DFT results

Crystal, Space group, Theory, net magnetic moment μ [μ_B/atom]
AlH6AsO6, #146, r2SCAN+rVV10, 0.0